DFT results

## W impurity at the Σ9 (221)[1-10] symmetric tilt grain boundary in face-centered cubic Rh, areal solute density 1/0.87 nm⁻²
r²SCAN results
remark: this method missed its lab check
E_seg,min (from a bulk Rh substitutional site, negative if bound): -0.17 eV